Computed values

crystal, space group, theory, volume per atom [Å³/atom]
TiKON, P4/nmm, r2SCAN meta-GGA, 14.8
Ac5Si4, Pnma, r2SCAN meta-GGA, 31.9